Simulation summary

Task: estimate the hybrid DFT (HSE06) result for rhombohedral Ga1 Hf2 N1 (R-3m, No. 166).
Answer: formation energy per atom -1.12 eV/atom

Q: What does DFT (r2SCAN) give for YScAsTe (R3m)?
A: The formation energy per atom is -1.62 eV/atom.

Q: What does hybrid DFT (HSE06) give for rhombohedral Ga1 Ni1 Sb1 (R-3m, No. 166)?
A: The calculated bandgap energy is 0.00 eV.

Q: What does DFT (r2SCAN) give for rhombohedral Ba2 Bi1 O6 Sc1 (R-3, No. 148) (biaxially strained by -2% in the (0001) plane)?
A: The lowest zone-center optical phonon frequency (negative if imaginary) is -46.61 cm^-1.

Q: What does DFT (r2SCAN) give for tetragonal Fe1 Rh2 Sb1 (I4/mmm, No. 139)?
A: The lowest zone-center optical phonon frequency (negative if imaginary) is 106.1 cm^-1.

Task: estimate the MACE-MPA-0 (machine-learned potential) result for tetragonal Ga2 S1 Se2 (I41md, No. 109).
Answer: formation energy per atom -0.61 eV/atom

Task: estimate the HISS result for MgCdZn2S4 (Cm).
Answer: calculated bandgap energy 3.58 eV

Q: What does DFT (PBEsol) give for orthorhombic Ge1 Si2 V1 W2 (Cmmm, No. 65) (remark: without LO-TO splitting)?
A: The highest phonon wavenumber at q = 0 (without LO–TO splitting) is 416 cm^-1.

Q: What does DFT (PBEsol) give for rhombohedral Al1 Na1 Se2 (R-3m, No. 166)?
A: The C13 is 22.07 GPa, the C33 is 81.68 GPa, the C44 is 26.13 GPa, the ν (Hill average) is 0.233, the polycrystalline P-wave velocity is 4.769 km s⁻¹ and the transverse elastic wave velocity in the polycrystal is 2.813 km s⁻¹.

Q: What does DFT (r2SCAN) give for Al4C2SSe (I-4) (+3.6% shear strain between [100] and [001])?
A: The lowest zone-center optical phonon frequency (negative if imaginary) is 173.5 cm^-1, the ε_∞ (isotropic average) is 6.335 and the long-wavelength refractive index n_∞ averaged over polarisation directions is 2.517.

Task: estimate the SCAN result for monoclinic La1 O4 Rb2 Y1 (P2/m, No. 10).
Answer: average electron effective mass 0.63 mₑ

Q: What does SevenNet-0 (machine-learned potential) give for tetragonal Na3 Se4 Ta1 (I-42m, No. 121)?
A: The volume is 32.9 Å³/atom.

Q: What does DFT (PBEsol) give for Ag2Te2Se (C2/m) (+1.2% shear strain between [100] and [010])?
A: The mean nearest-neighbour distance is 2.752 Å, the shortest Se–neighbor distance in the first coordination shell is 2.774 Å and the d_max from Se to its first coordination shell is 2.782 Å.

Task: estimate the hybrid DFT (HSE06) result for CuIn (P63/mmc) (-3% uniaxial strain along [1-100]).
Answer: DOS within ~0.2 eV of E_F 0.375 states/eV per atom and Fermi-surface average of v_F 12.01 10⁵ m/s

Task: estimate the hybrid DFT (HSE06) result for tetragonal Ga2 Pt3 Zn1 (P4/mmm, No. 123).
Answer: formation energy per atom -0.69 eV/atom

Q: What does DFT (r2SCAN) give for monoclinic As1 Ga3 P1 Sb1 (Cm, No. 8)?
A: The average distance from the Ga site to its 4 nearest neighbors is 2.492 Å.

Q: What does DFT (PBEsol) give for tetragonal Cu1 Ni1 Si2 Ti1 (I-4m2, No. 119)?
A: The volume is 12.9 Å³/atom.

Task: estimate the HSEsol result for monoclinic ordered Si0.5Sn0.25Ge0.25 (Cc, No. 9) (-2% [001] uniaxial strain).
Answer: calculated minimum direct band gap 0.800 eV, strain energy E_s 3.983 meV atom⁻¹ and uniaxial stress (tension positive) -2.715 GPa

Q: What does DFT (PBEsol) give for monoclinic potassium diiodoaurate(I) (C2/m, No. 12)?
A: The static dielectric constant is 6.0.

Task: estimate the DFT (r2SCAN) result for tetragonal Cu1 Hf2 Ru1 (P4/mmm, No. 123).
Answer: formation energy per atom -0.46 eV/atom

Q: What does SOGGA11 give for orthorhombic As1 Ca4 N1 Te1 (Cmcm, No. 63) (remark: doubtful: it includes the strain energy of another functional's geometry)?
A: The formation energy per atom is -1.23 eV/atom.

Task: estimate the PET-OMat-S (machine-learned potential) result for AuCu2AsTe4 (I-42m).
Answer: C44 18.37 GPa, ν (Hill average) 0.370, polycrystalline P-wave velocity 3.260 km s⁻¹, transverse elastic wave velocity in the polycrystal 1.479 km s⁻¹ and Debye characteristic temperature from elastic data 162.5 K

Q: What does DFT (LDA) give for Ba2La2NaAgS6 (Amm2)?
A: The calculated bandgap energy is 1.91 eV.

Task: estimate the PET-OMat-S (machine-learned potential) result for HfZrSi2O8 (I-4) (+1.2% biaxial strain in the (001) plane).
Answer: volume 10.1 Å³/atom

Q: What does vdW-DF-cx give for GaAl3BP5 (R3m) (+1% biaxial strain in the (0001) plane)?
A: The calculated minimum direct band gap is 0.898 eV.

Task: estimate the DFT (PBEsol) result for trigonal Cu2 Ir1 Mg6 (P-3m1, No. 164).
Answer: lowest zone-center optical phonon frequency (negative if imaginary) 57.24 cm^-1

Experimentally, ZrO2 (tetragonal, P42/nmc) has a smallest direct gap of 5.87 eV (film, nanostructure, 5 nm layers in Al2O3 nanolaminate, Al2O3 absorption subtracted, optical transmission and reflection).
Task: estimate the DD-RSH-CAM+SOC result for tetragonal zirconium(IV) oxide (sheared by +3% between the [100] and [001] axes).
Answer: calculated minimum direct band gap 6.892 eV

Task: estimate the hybrid DFT (HSE06) result for rhombohedral Ge2 Mg1 O7 Zn4 (R3m, No. 160).
Answer: calculated bandgap energy 1.08 eV

Q: What does DFT (r2SCAN) give for BaNiF6 (R-3)?
A: The bulk elastic modulus is 45 GPa.

Task: estimate the DFT (LDA) result for cubic In1 Rh1 Ru1 Ti1 (F-43m, No. 216) (remark: without LO-TO splitting).
Answer: highest phonon wavenumber at q = 0 (without LO–TO splitting) 220 cm^-1

Q: What does hybrid DFT (HSE06) give for tetragonal Be1 Hg2 Se5 Zn2 (I-4m2, No. 119) (-2.4% [100] uniaxial strain) (remark: without LO-TO splitting)?
A: The highest phonon wavenumber at q = 0 (without LO–TO splitting) is 489 cm^-1.

Q: What does DFT (PBEsol) give for ScS2 (C2/m)?
A: The calculated bandgap energy is 1.25 eV.